At the r2SCAN shifted to the HSE06 gap level, RbBe2AsH2 [No. 63] shows a refractive index along the a axis at 589 nm of 2.11, a refractive index n_b at 589 nm of 2.27 and a refractive index along the c axis at 589 nm of 2.23. At the r2SCAN+rVV10 shifted to the HSE06 gap level, C6H14CuO8 [No. 14] shows a refractive index n_b at 589 nm of 1.53, a refractive index at 589 nm nearly normal to the ab plane of 1.55 and an index of refraction at 6° to the a-axis for a wavelength of 589 nm of 1.62. According to r2SCAN+rVV10 shifted to the HSE06 gap, C2H8ClNS [No. 14] has an index of refraction at 37° to the a-axis for a wavelength of 589 nm of 1.65, a refractive index at 589 nm at 50° to the c axis of 1.69 and a refractive index n_b at 589 nm of 1.72. At the r2SCAN shifted to the HSE06 gap level, Ag6SeSF2 [No. 1] shows a n(589 nm) at 50° from the b axis of 2.97, an index of refraction at 30° to the a-axis for a wavelength of 589 nm of 2.99 and a n(589 nm) at 53° from the b axis of 3.33. According to r2SCAN+U shifted to the HSE06 gap, Fr2K4Fe2O5 [No. 12] has a refractive index n_b at 589 nm of 1.89, an index of refraction at 44° to the a-axis for a wavelength of 589 nm of 1.91 and a refractive index at 589 nm at 43° to the c axis of 1.96. According to r2SCAN+rVV10 shifted to the HSE06 gap, Mg4MnTe4S [I-4] has a n_⊥c (λ = 589 nm) of 2.38 and a refractive index along the c axis at 589 nm of 2.37. According to r2SCAN+U+rVV10 shifted to the HSE06 gap, MgV6O5F19 [No. 1] has a refractive index at 589 nm at 20° to the c axis of 1.81, an index of refraction at 11° to the a-axis for a wavelength of 589 nm of 1.87 and a n(589 nm) at 5° from the b axis of 1.93. At the r2SCAN+rVV10 shifted to the HSE06 gap level, MnGeS3 [No. 14] shows a refractive index n_b at 589 nm of 2.39, an index of refraction at 12° to the a-axis for a wavelength of 589 nm of 2.39 and a refractive index at 589 nm at 15° to the c axis of 2.42. According to r2SCAN shifted to the HSE06 gap, Mg2Al3TiS8 [No. 166] has a n_⊥c (λ = 589 nm) of 2.33 and a refractive index along the c axis at 589 nm of 2.42. At the r2SCAN shifted to the HSE06 gap level, BaCu(CO3)2 [No. 2] shows a refractive index at 589 nm at 43° to the c axis of 1.57, a n(589 nm) at 27° from the b axis of 1.73 and an index of refraction at 13° to the a-axis for a wavelength of 589 nm of 1.82. At the r2SCAN shifted to the HSE06 gap with spin–orbit coupling level, KTlCu2Cl4 [I222] shows a refractive index along the a axis at 589 nm of 1.97, a refractive index n_b at 589 nm of 1.99 and a refractive index along the c axis at 589 nm of 1.99. According to r2SCAN shifted to the HSE06 gap, Nb2Pd3Se8 [No. 55] has a refractive index along the a axis at 589 nm of 3.91, a refractive index n_b at 589 nm of 3.66 and a refractive index along the c axis at 589 nm of 4.04. According to r2SCAN+rVV10 shifted to the HSE06 gap, Li3LuBr6 [No. 15] has a n(589 nm, E ⊥ ab) of 1.88, a refractive index along the a axis at 589 nm of 1.89 and a refractive index n_b at 589 nm of 1.90. At the r2SCAN+rVV10 shifted to the HSE06 gap level, NaCaYCl6 [No. 163] shows a n_⊥c (λ = 589 nm) of 1.71 and a refractive index along the c axis at 589 nm of 1.69. At the r2SCAN+U shifted to the HSE06 gap level, Ag2NiGaF7 [Imma] shows a refractive index along the a axis at 589 nm of 1.60, a refractive index n_b at 589 nm of 1.59 and a refractive index along the c axis at 589 nm of 1.59. According to r2SCAN+rVV10 shifted to the HSE06 gap, chlorobenzoic acid [No. 4] has an index of refraction at 589 nm approximately perpendicular to the bc-plane of 1.63, a refractive index n_b at 589 nm of 1.92 and a refractive index at 589 nm at 3° to the c axis of 2.16. At the r2SCAN shifted to the HSE06 gap level, RbKPbF6 [No. 163] shows a n_⊥c (λ = 589 nm) of 1.44 and a refractive index along the c axis at 589 nm of 1.42. At the r2SCAN shifted to the HSE06 gap level, Eu6Mg7H26 [No. 12] shows a refractive index at 589 nm at 10° to the c axis of 2.48, a refractive index n_b at 589 nm of 2.51 and an index of refraction at 27° to the a-axis for a wavelength of 589 nm of 2.54. According to r2SCAN+rVV10 shifted to the HSE06 gap, germanium(II) sulfide [No. 83] has a n_⊥c (λ = 589 nm) of 3.36 and a refractive index along the c axis at 589 nm of 3.05. As measured, GeS (Pnma) has a refractive index of 3.267 (at 589 nm). According to r2SCAN shifted to the HSE06 gap, SrY2H8 [Immm] has a refractive index along the a axis at 589 nm of 2.81, a refractive index n_b at 589 nm of 3.10 and a refractive index along the c axis at 589 nm of 2.64. At the r2SCAN shifted to the HSE06 gap level, Sr4CuZnW2O12 [No. 83] shows a n_⊥c (λ = 589 nm) of 2.13 and a refractive index along the c axis at 589 nm of 2.02. At the r2SCAN shifted to the HSE06 gap level, Na3In3OsO8 [No. 166] shows a n_⊥c (λ = 589 nm) of 1.88 and a refractive index along the c axis at 589 nm of 1.87. At the r2SCAN shifted to the HSE06 gap level, Na3Cr3SiSe8 [R-3m] shows a n_⊥c (λ = 589 nm) of 3.66 and a refractive index along the c axis at 589 nm of 2.90. At the r2SCAN shifted to the HSE06 gap level, Cd2UTcO8 [No. 65] shows a refractive index along the a axis at 589 nm of 2.86, a refractive index n_b at 589 nm of 2.35 and a refractive index along the c axis at 589 nm of 2.77.